Relaxed structures from a DFT study of these cases:
- MoCl5 adsorbed on a full inhibitor layer of butyltrihydroxysilane (bound by Si(nBu)(OH)3 → SiC4H11O3* + ½ H2; 5.2 per nm²) on bare Mo(110)
- the reaction [C4H11O3Si]H* + MoCl5 → [C4H11O3Si]MoCl4* + HCl at a full inhibitor layer of butyltrihydroxysilane (bound by Si(nBu)(OH)3 → SiC4H11O3* + ½ H2; 5.2 per nm²) on bare Mo(110)
- the reaction MoCl5 → MoCl4* + Cl* at a full inhibitor layer of butyltrihydroxysilane (bound by Si(nBu)(OH)3 → SiC4H11O3* + ½ H2; 5.2 per nm²) on bare Mo(110)
- MoCl5 adsorbed on a full inhibitor layer of butyltrihydroxysilane (bound by Si(nBu)(OH)3 → SiC4H11O3* + ½ H2; 5.2 per nm²), less one molecule per cell, on bare Mo(110)
- the reaction MoCl5 → MoCl4* + Cl* at a full inhibitor layer of butyltrihydroxysilane (bound by Si(nBu)(OH)3 → SiC4H11O3* + ½ H2; 5.2 per nm²), less one molecule per cell, on bare Mo(110)

They can include metastable forms and reference structures, such as a clean host or a free molecule. Learned potentials proposed many of the starting structures, and made any amorphous part.

A slab (C32H88Mo88O24Si8), relaxed in r2SCAN+rVV10 with the first 44 atoms held:
240
Lattice="12.9631 0 0 -6.1003 11.8623 0 0 0 30" pbc="T T F"
Mo 6.482 0 6
Mo 9.15 0.539 6
Mo 11.819 1.078 6
Mo 1.525 1.618 6
Mo 4.194 2.157 6
Mo 6.863 2.696 6
Mo 9.532 3.235 6
Mo -0.762 3.774 6
Mo 1.906 4.314 6
Mo 4.575 4.853 6
Mo 7.244 5.392 6
Mo -3.05 5.931 6
Mo -0.381 6.47 6
Mo 2.288 7.01 6
Mo 4.957 7.549 6
Mo 7.625 8.088 6
Mo -2.669 8.627 6
Mo 0 9.166 6
Mo 2.669 9.706 6
Mo 5.338 10.245 6
Mo -4.957 10.784 6
Mo -2.288 11.323 6
Mo 0 0 8.223
Mo 2.669 0.539 8.223
Mo 5.338 1.078 8.223
Mo 8.007 1.618 8.223
Mo 10.676 2.157 8.223
Mo 0.381 2.696 8.223
Mo 3.05 3.235 8.223
Mo 5.719 3.774 8.223
Mo 8.388 4.314 8.223
Mo -1.906 4.853 8.223
Mo 0.763 5.392 8.223
Mo 3.431 5.931 8.223
Mo 6.1 6.47 8.223
Mo 8.769 7.01 8.223
Mo -1.525 7.549 8.223
Mo 1.144 8.088 8.223
Mo 3.813 8.627 8.223
Mo 6.482 9.166 8.223
Mo -3.813 9.706 8.223
Mo -1.144 10.245 8.223
Mo 1.525 10.784 8.223
Mo 4.194 11.323 8.223
Mo 9.138 0.538 10.432
Mo 4.191 2.152 10.447
Mo 6.858 2.701 10.431
Mo 2.288 7.002 10.44
Mo 5.349 10.262 10.432
Mo -2.296 11.309 10.44
Mo 11.803 1.077 10.452
Mo 1.518 1.614 10.456
Mo 9.528 3.236 10.468
Mo -0.763 3.767 10.452
Mo 1.907 4.323 10.453
Mo 4.584 4.867 10.461
Mo 7.248 5.4 10.459
Mo -3.041 5.938 10.46
Mo -0.377 6.471 10.484
Mo 4.954 7.56 10.456
Mo 7.637 8.085 10.452
Mo -2.666 8.624 10.456
Mo 0.005 9.148 10.455
Mo 2.672 9.712 10.46
Mo -4.955 10.787 10.452
Mo 0.373 11.845 10.469
Mo 3.804 8.63 12.524
Mo 12.941 0.006 12.596
Mo 5.302 1.085 12.572
Mo 7.976 1.622 12.609
Mo 10.649 2.145 12.621
Mo 0.384 2.666 12.62
Mo 3.063 3.233 12.564
Mo 5.728 3.801 12.648
Mo 8.386 4.313 12.606
Mo -1.892 4.831 12.629
Mo 0.818 5.384 12.597
Mo 3.468 5.927 12.644
Mo 6.137 6.513 12.639
Mo 8.8 7.027 12.646
Mo 1.213 8.116 12.644
Mo 6.468 9.183 12.595
Mo -3.835 9.696 12.626
Mo -1.187 10.21 12.641
Mo 1.474 10.804 12.631
Mo 2.62 0.531 12.666
Mo -1.458 7.514 12.665
Mo 4.172 11.318 12.66
O 7.926 1.658 14.711
O 5.587 3.862 14.743
O -1.86 4.794 14.749
O -1.329 10.303 14.7
O 4.202 11.155 14.665
O 2.423 0.572 14.761
O 5.362 1.086 14.85
O 3.156 3.175 14.767
O 6.223 6.562 14.84
O 6.771 11.733 14.844
O 0.669 2.63 14.933
H 4.151 3.229 14.93
O 8.561 4.233 14.927
O 3.757 5.811 14.917
O -1.013 7.338 14.87
O 1.206 8.336 14.941
O 6.227 9.257 14.88
O -3.815 9.709 14.913
H 6.147 1.676 14.962
O 10.478 2.336 14.967
H 11.012 3.175 15.025
H 9.36 4.807 15.011
O 0.677 5.271 14.98
H 7.673 6.796 15.045
O 8.655 7.111 14.987
H 0.2 7.993 14.988
H -2.891 10.117 14.987
H -5.229 11.629 15.048
H 7.782 0.086 15.077
H 0.643 3.607 15.08
H 3.687 6.763 15.139
H 5.942 8.334 15.066
O 1.159 11.098 15.069
Si 2.164 2.015 15.392
Si 8.913 2.677 15.438
Si 5.324 5.322 15.38
Si -0.856 5.826 15.446
Si 5.562 10.724 15.376
Si -0.442 11.402 15.438
H 1.444 5.635 15.464
O 3.652 8.378 15.833
Si -3.925 8.407 15.942
H -1.784 8.106 15.999
Si 2.068 8.298 16.313
H 4.26 8.273 16.577
O -2.486 8.288 16.677
O 1.944 6.762 16.921
H 11.524 1.214 17.122
H -2.091 11.631 17.051
C 2.42 2.048 17.232
C 5.493 5.107 17.224
H 6.887 8.615 17.22
C 5.27 10.911 17.213
C -1.029 11.385 17.204
H 3.503 1.906 17.348
H 7.462 2.488 17.261
C 8.562 2.494 17.251
C -1.192 5.632 17.274
H -2.285 5.723 17.274
H 2.007 10.486 17.343
H 4.18 10.852 17.312
H 2.382 4.208 17.427
H 6.563 4.884 17.357
C 7.952 8.575 17.437
H 8.849 1.469 17.529
H 4.974 4.177 17.496
H -0.997 4.577 17.512
H -1.063 10.342 17.536
H 1.964 1.174 17.71
H 1.347 6.64 17.667
C 1.726 9.486 17.686
H -4.82 10.7 17.701
H -0.03 0.431 17.786
C 11.839 0.397 17.782
H 5.679 10.104 17.825
H 5.516 7.177 17.865
H 0.649 9.532 17.866
H 5.565 1.473 18.003
C 2.014 3.325 17.967
H 0.92 3.41 17.987
H 8.84 4.507 17.999
H -0.509 7.553 18.035
H 8.123 7.65 18.005
C 5.088 6.217 18.19
H 4 6.337 18.182
C 5.632 0.418 18.301
C 9.039 3.474 18.317
C -4.571 9.794 18.263
H 10.123 3.404 18.444
C -0.66 6.528 18.391
H -3.48 9.791 18.354
H 6.699 0.224 18.457
H 0.3 6.141 18.762
H 3.519 9.055 18.849
C 2.436 9.147 19.002
C 11.331 0.651 19.2
H 10.255 0.856 19.164
H -0.976 2.721 19.314
H 3.65 3.33 19.347
H -2.549 6.972 19.282
C 2.555 3.356 19.394
H 2.103 8.168 19.372
H 3.826 0.445 19.463
H 7.264 3.35 19.503
C 4.889 0.225 19.621
H 6.663 5.876 19.603
C 5.57 5.957 19.615
C -1.576 6.589 19.606
H 6.704 9.78 19.613
C 8.342 3.223 19.651
H 2.39 5.496 19.701
C 7.794 9.877 19.667
H 2.501 11.173 19.701
H 5.344 11.601 19.795
C -0.909 1.796 19.895
H 8.481 2.172 19.932
H 2.259 2.436 19.911
H 5.2 4.977 19.941
H -1.166 11.026 19.896
H 0.152 1.564 20.014
H -1.743 5.573 19.978
C 2.176 10.196 20.078
H -4.974 10.876 20.076
C 2.101 4.564 20.198
H 1.095 10.276 20.237
H 1.013 4.568 20.316
H 8.156 7.815 20.264
H 5.496 8.012 20.292
H -0.869 8.494 20.354
H 5.377 2.141 20.514
H 8.72 5.178 20.517
C 5.139 7.028 20.604
C 8.353 8.83 20.62
H 4.051 7.081 20.677
C -1.003 7.468 20.709
H -3.528 8.942 20.72
C 5.434 1.077 20.758
C 8.818 4.122 20.782
H 11.641 1.995 20.886
H 6.485 0.845 20.953
H 9.871 3.94 21.012
H -0.025 7.101 21.035
H 2.544 4.576 21.197
H 3.958 9.841 21.263
C 2.874 9.896 21.395
H 5.533 6.836 21.605
H -1.655 7.5 21.583
H 7.91 8.917 21.614
H 4.878 0.918 21.684
H 8.243 3.953 21.695
H 2.545 8.937 21.805
H 2.667 10.666 22.141

A slab (C32H88Mo88O24Si8), relaxed in r2SCAN+rVV10 with the first 44 atoms held:
240
Lattice="12.9631 0 0 -6.1003 11.8623 0 0 0 30" pbc="T T F"
Mo 6.482 0 6
Mo 9.15 0.539 6
Mo 11.819 1.078 6
Mo 1.525 1.618 6
Mo 4.194 2.157 6
Mo 6.863 2.696 6
Mo 9.532 3.235 6
Mo -0.762 3.774 6
Mo 1.906 4.314 6
Mo 4.575 4.853 6
Mo 7.244 5.392 6
Mo -3.05 5.931 6
Mo -0.381 6.47 6
Mo 2.288 7.01 6
Mo 4.957 7.549 6
Mo 7.625 8.088 6
Mo -2.669 8.627 6
Mo 0 9.166 6
Mo 2.669 9.706 6
Mo 5.338 10.245 6
Mo -4.957 10.784 6
Mo -2.288 11.323 6
Mo 0 0 8.223
Mo 2.669 0.539 8.223
Mo 5.338 1.078 8.223
Mo 8.007 1.618 8.223
Mo 10.676 2.157 8.223
Mo 0.381 2.696 8.223
Mo 3.05 3.235 8.223
Mo 5.719 3.774 8.223
Mo 8.388 4.314 8.223
Mo -1.906 4.853 8.223
Mo 0.763 5.392 8.223
Mo 3.431 5.931 8.223
Mo 6.1 6.47 8.223
Mo 8.769 7.01 8.223
Mo -1.525 7.549 8.223
Mo 1.144 8.088 8.223
Mo 3.813 8.627 8.223
Mo 6.482 9.166 8.223
Mo -3.813 9.706 8.223
Mo -1.144 10.245 8.223
Mo 1.525 10.784 8.223
Mo 4.194 11.323 8.223
Mo 9.143 0.531 10.439
Mo 11.803 1.074 10.448
Mo 4.193 2.158 10.444
Mo 6.863 2.697 10.426
Mo 1.918 4.337 10.447
Mo 2.298 7.012 10.443
Mo -2.675 8.623 10.449
Mo -0.003 9.154 10.446
Mo -2.303 11.313 10.439
Mo 1.521 1.62 10.453
Mo 9.532 3.229 10.464
Mo -0.754 3.769 10.453
Mo 4.589 4.872 10.465
Mo 7.254 5.397 10.457
Mo -3.043 5.935 10.456
Mo -0.376 6.472 10.473
Mo 4.957 7.554 10.459
Mo 7.63 8.085 10.456
Mo 2.669 9.707 10.466
Mo 5.333 10.244 10.461
Mo -4.962 10.785 10.45
Mo 0.372 11.85 10.46
Mo 12.947 0.017 12.583
Mo 2.625 0.534 12.65
Mo 5.308 1.084 12.565
Mo 7.993 1.609 12.613
Mo 10.665 2.145 12.62
Mo 0.401 2.696 12.583
Mo 3.064 3.234 12.561
Mo 5.745 3.778 12.635
Mo 8.391 4.296 12.603
Mo -1.895 4.829 12.615
Mo 0.821 5.411 12.601
Mo 6.159 6.501 12.645
Mo 1.16 8.124 12.619
Mo 3.774 8.607 12.619
Mo 6.465 9.18 12.615
Mo -3.844 9.694 12.628
Mo -1.203 10.214 12.626
Mo 1.471 10.816 12.618
Mo 3.488 5.924 12.672
Mo 8.805 7.026 12.652
Mo -1.484 7.507 12.654
Mo 4.193 11.319 12.656
O 7.977 1.616 14.713
O 5.625 3.782 14.73
O -1.319 10.296 14.683
O 2.438 0.542 14.791
O 5.336 1.055 14.845
O 3.171 3.158 14.761
O -1.904 4.776 14.754
O 6.319 6.481 14.799
O -1.106 7.307 14.823
O 1.032 8.409 14.814
O 4.288 11.162 14.759
H 4.175 3.264 14.901
O 8.54 4.185 14.923
O 3.876 5.717 14.853
O 6.311 9.345 14.948
O -3.811 9.7 14.902
O 6.861 11.856 14.85
H 7.779 0.129 15.013
H 6.008 1.747 15.018
O 10.537 2.371 14.969
H 10.961 3.3 14.973
H 9.293 4.809 15.037
O 0.677 5.356 14.982
H 7.675 6.773 15.025
O 8.674 7.105 14.981
H 0.066 8.026 14.95
O 3.577 8.769 15.031
H 3.729 9.786 14.96
H -2.893 10.109 14.986
O 1.189 11.106 14.988
H -5.09 11.803 14.979
O 0.733 2.632 15.095
H 0.798 4.388 15.118
H 5.855 8.512 15.17
H -0.006 2.018 15.253
Si 8.953 2.642 15.441
Si 5.41 5.265 15.362
Si -0.897 5.818 15.43
Si 5.709 10.84 15.443
Si -0.406 11.376 15.417
Si 2.267 1.986 15.454
H 3.348 6.223 15.519
Si -3.929 8.401 15.943
Si 2.23 8.429 15.915
H -1.797 8.114 16.008
H 1.688 6.277 16.059
O 2.335 6.881 16.491
O -2.489 8.306 16.683
H 2.36 10.545 17.088
H -1.975 11.535 17.127
H 11.625 1.385 17.185
C 5.591 5.051 17.201
C -0.897 11.328 17.209
C 2.609 2.042 17.275
H 7.575 2.473 17.346
C 8.67 2.487 17.265
H 6.672 4.872 17.312
C -1.06 5.707 17.275
H 6.899 8.612 17.283
C 5.47 11.073 17.277
H 3.701 1.94 17.351
H 2.507 4.206 17.42
H -2.138 5.811 17.443
C 2.057 9.536 17.386
H 4.389 10.982 17.427
H 5.121 4.097 17.476
C 7.972 8.572 17.458
H -0.866 10.286 17.546
H 8.994 1.483 17.572
H -0.817 4.673 17.559
H 0.986 9.617 17.594
H -4.782 10.699 17.744
C 12.017 0.578 17.818
H 0.146 0.654 17.767
H 2.206 1.164 17.791
H 5.483 7.127 17.812
H -0.344 7.693 17.775
H 5.722 1.436 17.941
H 8.975 4.543 17.862
H 5.921 10.286 17.881
C 2.175 3.325 17.987
H 1.081 3.379 18.016
H 8.162 7.646 18.018
C 9.213 3.535 18.23
C 5.162 6.143 18.176
H 4.07 6.19 18.227
C -0.334 6.684 18.202
C 5.809 0.388 18.259
H 10.305 3.484 18.271
H 0.716 6.4 18.305
C -4.511 9.782 18.279
H -3.418 9.775 18.322
H 6.883 0.2 18.363
H 3.842 9.007 18.519
C 2.765 9.128 18.682
H 2.4 8.15 19.014
C 11.567 0.804 19.26
H 10.481 0.943 19.274
H -0.868 2.912 19.367
C 2.728 3.416 19.405
H 3.822 3.443 19.352
H -2.035 7.041 19.445
H 2.858 11.147 19.398
H 4.065 0.438 19.51
H 6.833 5.903 19.496
C 5.136 0.226 19.618
C 8.635 3.379 19.632
H 7.545 3.469 19.567
C 5.739 5.924 19.57
C -0.987 6.748 19.576
H 2.452 5.551 19.652
H 6.829 9.749 19.712
C -5.042 9.844 19.712
C 2.527 10.17 19.772
H 5.662 11.76 19.841
C -0.714 1.987 19.93
H 2.482 2.495 19.947
H 5.445 4.929 19.927
H 1.447 10.265 19.934
H -0.898 11.036 19.92
H 0.364 1.823 20
H 8.83 2.361 19.991
H -1.002 5.743 20.015
H -0.285 8.725 20.093
H -4.823 10.835 20.127
C 2.213 4.622 20.176
H 5.613 7.975 20.238
H 1.126 4.578 20.287
H 9.031 5.414 20.271
H 8.301 7.772 20.257
H 5.653 2.169 20.427
C -0.293 7.718 20.519
C 9.181 4.391 20.628
C 5.308 6.981 20.573
C -4.438 8.778 20.618
C 5.737 1.113 20.697
H 4.223 6.993 20.687
H 0.746 7.426 20.693
H -3.351 8.881 20.661
H 6.799 0.895 20.836
H 10.254 4.256 20.777
H -1.093 2.15 20.941
H 4.302 9.813 20.967
C 3.218 9.871 21.093
H 2.65 4.68 21.175
H -0.792 7.771 21.489
H 2.883 8.918 21.508
H 8.692 4.303 21.6
H 5.75 6.813 21.557
H 8.136 8.852 21.635
H 5.238 0.975 21.658
H 3.009 10.648 21.831

A slab (C32Cl5H88Mo89O24Si8, net moment 1 μB), relaxed in r2SCAN+rVV10 with the first 44 atoms held:
246
Lattice="12.9631 0 0 -6.1003 11.8623 0 0 0 32.5" pbc="T T F"
Mo 6.482 0 6
Mo 9.15 0.539 6
Mo 11.819 1.078 6
Mo 1.525 1.618 6
Mo 4.194 2.157 6
Mo 6.863 2.696 6
Mo 9.532 3.235 6
Mo -0.762 3.774 6
Mo 1.906 4.314 6
Mo 4.575 4.853 6
Mo 7.244 5.392 6
Mo -3.05 5.931 6
Mo -0.381 6.47 6
Mo 2.288 7.01 6
Mo 4.957 7.549 6
Mo 7.625 8.088 6
Mo -2.669 8.627 6
Mo 0 9.166 6
Mo 2.669 9.706 6
Mo 5.338 10.245 6
Mo -4.957 10.784 6
Mo -2.288 11.323 6
Mo 0 0 8.223
Mo 2.669 0.539 8.223
Mo 5.338 1.078 8.223
Mo 8.007 1.618 8.223
Mo 10.676 2.157 8.223
Mo 0.381 2.696 8.223
Mo 3.05 3.235 8.223
Mo 5.719 3.774 8.223
Mo 8.388 4.314 8.223
Mo -1.906 4.853 8.223
Mo 0.763 5.392 8.223
Mo 3.431 5.931 8.223
Mo 6.1 6.47 8.223
Mo 8.769 7.01 8.223
Mo -1.525 7.549 8.223
Mo 1.144 8.088 8.223
Mo 3.813 8.627 8.223
Mo 6.482 9.166 8.223
Mo -3.813 9.706 8.223
Mo -1.144 10.245 8.223
Mo 1.525 10.784 8.223
Mo 4.194 11.323 8.223
Mo 9.148 0.537 10.426
Mo 11.828 1.11 10.437
Mo 1.526 1.606 10.436
Mo 4.165 2.124 10.435
Mo 1.903 4.303 10.444
Mo -3.057 5.961 10.43
Mo 4.959 7.548 10.437
Mo -2.276 11.309 10.443
Mo 6.848 2.689 10.47
Mo 9.526 3.241 10.452
Mo -0.772 3.802 10.456
Mo 4.583 4.843 10.491
Mo 7.252 5.386 10.468
Mo -0.383 6.469 10.464
Mo 2.305 7.026 10.466
Mo 7.632 8.115 10.455
Mo -2.651 8.659 10.45
Mo 0.03 9.168 10.491
Mo 2.661 9.7 10.506
Mo 5.335 10.242 10.46
Mo -4.941 10.808 10.454
Mo 0.385 11.846 10.457
Mo 10.609 2.139 12.536
Mo 6.46 9.216 12.53
Mo 5.396 1.003 12.556
Mo 3.037 3.142 12.597
Mo 5.585 3.726 12.598
Mo 8.371 4.395 12.592
Mo 0.915 5.405 12.564
Mo 3.477 5.953 12.629
Mo 6.141 6.576 12.626
Mo 8.78 7.089 12.584
Mo -1.476 7.551 12.553
Mo -3.772 9.746 12.646
Mo 4.224 11.436 12.567
Mo 0.037 0.043 12.655
Mo 2.685 0.532 12.72
Mo 8.02 1.657 12.654
Mo 0.412 2.625 12.712
Mo -2.022 4.896 12.658
Mo 3.829 8.535 12.722
Mo 1.623 10.796 12.669
Mo 1.095 8.051 12.756
Mo -1.123 10.197 12.769
O 2.214 9.279 14.015
O 6.58 4.845 14.081
O -1.662 6.251 14.257
Cl -1.285 3.248 14.438
O 4.197 3.11 14.455
O 3.358 11.202 14.557
O 5.613 1.174 14.689
O 0.713 5.351 14.655
O 4.426 8.811 14.748
H 6.538 1.676 14.849
O 7.833 2.034 14.794
O 8.693 7.107 14.78
O -0.952 10.136 14.784
O 2.943 0.87 14.853
H 3.957 3.941 14.918
O 6.265 7.203 14.885
H 7.646 7.161 14.87
O -3.875 9.64 14.889
Cl 6.587 11.12 14.919
Mo 0.988 1.36 15.012
O 0.306 7.754 15.041
H 9.722 0.159 15.094
O 4.207 5.597 15.072
H 5.198 8.246 15.066
H 1.133 4.61 15.178
H 9.543 4.45 15.27
Si 5.862 5.692 15.322
Si -0.462 6.323 15.35
H -3.906 10.455 15.441
H 7.466 0.063 15.462
H -1.633 8.723 15.543
Si 3.233 9.732 15.519
Si 4.265 1.615 15.568
H 1.086 8.029 15.591
H 3.591 5.849 15.821
Si -3.731 8.266 15.828
O 10.008 1.4 15.878
Si 8.767 2.448 16.069
O 9.244 4.011 16.08
O -2.143 8.086 16.101
O 1.16 11.216 16.089
Cl 1.826 3.337 16.168
Si -0.421 10.745 16.173
H 10.87 1.487 16.367
O 2.333 8.585 16.461
O 4.617 0.118 16.567
H 4.775 11.316 16.679
H 6.485 4.012 16.835
H -0.774 4.5 16.818
H 7.596 5.318 16.848
C 6.526 5.097 16.927
C -0.639 5.57 17.031
C 4.224 10.434 16.981
H -2.373 11.64 17.031
Cl -0.373 1.508 17.141
H 4.286 3.636 17.055
O 2.682 6.132 17.058
H 5.013 9.679 17.097
C 4.44 2.565 17.187
H 7.468 7.369 17.205
H 7.491 9.107 17.216
C 8.133 8.224 17.318
H 5.502 2.426 17.416
H 0.376 5.613 17.444
Cl -3.96 11.192 17.521
H 2.575 5.344 17.602
C 8.062 2.1 17.749
Si 2.692 7.641 17.75
H -0.055 8.839 17.732
H 7.737 1.055 17.751
H -2.648 5.782 17.773
C -0.558 9.801 17.756
H -1.62 9.578 17.874
H 7.175 2.686 17.97
C -1.625 5.97 18.118
H 2.603 1.963 18.201
C 5.997 5.543 18.285
H 5.984 6.627 18.336
H -1.564 7.041 18.327
O 4.223 7.81 18.266
C 3.606 10.717 18.343
H 3.04 11.646 18.299
C 3.665 2.077 18.42
H 4.952 5.244 18.408
H 2.856 9.965 18.612
H 4.011 1.081 18.702
H 10.027 1.852 18.667
C -4.211 8.201 18.721
H 4.489 8.616 18.715
H -3.285 8.779 18.75
H -0.293 11.715 18.774
C 9.067 2.337 18.884
H 9.285 3.408 18.957
H 9.022 7.175 18.979
H 0.534 7.382 18.958
C -0.109 10.65 18.958
H 0.972 10.571 19.098
H -1.492 4.109 19.2
C 1.566 7.622 19.223
H 5.497 10.141 19.225
H 7.845 5.354 19.35
H 6.839 3.93 19.442
H 3.475 3.99 19.406
C -1.35 5.178 19.396
C 6.807 5.02 19.462
C 4.65 10.796 19.467
H 5.095 11.795 19.478
C 3.816 2.972 19.639
H -0.289 5.287 19.649
H 7.651 9.819 19.569
H 6.837 8.265 19.694
H 1.532 8.621 19.668
C 7.813 8.758 19.783
H 4.875 3.064 19.905
H 1.91 5.596 19.935
H 8.318 0.759 20.126
H -1.903 10.463 20.107
C 8.541 1.826 20.223
C -0.833 10.267 20.245
C 2.053 6.626 20.289
H 7.58 2.305 20.443
H 9.711 5.409 20.427
H -0.739 9.187 20.413
H 3.13 6.737 20.461
H 1.958 2.385 20.581
C -2.191 5.621 20.584
H -2.099 6.698 20.749
C 3.024 2.43 20.821
C 6.251 5.478 20.804
C 4.11 10.426 20.844
H 6.209 6.567 20.867
H 3.76 9.388 20.864
H 5.235 5.101 20.953
H 3.343 1.413 21.063
H 3.267 11.057 21.131
H 10.479 1.608 21.171
C 8.351 8.587 21.196
H 5.718 0.248 21.292
H -3.641 9.076 21.302
C 9.506 2.062 21.375
H 0.233 6.799 21.418
H 8.485 7.531 21.443
H 9.667 3.131 21.533
H -1.886 5.113 21.501
C -0.311 11.031 21.453
H 6.864 5.12 21.634
C 1.311 6.8 21.61
H 4.877 10.527 21.615
H 0.742 10.798 21.639
H 3.149 3.045 21.715
H 7.677 9.021 21.939
H 1.546 7.792 22.014
H 9.129 1.64 22.308
H 1.357 4.736 22.257
H -0.87 10.791 22.359
C 1.655 5.721 22.624
H 2.731 5.689 22.817
H 1.15 5.889 23.577
